DFT results

r²SCAN shifted to the HSE06 gap run on RbSb2(C2O4)F5 (P212121) finished: refractive index at long wavelengths = 1.65, electronic permittivity = 2.71, refractive index at 589 nm = 1.67, birefringence at long wavelengths = 0.120, birefringence at 589 nm = 0.130, Abbe number = 37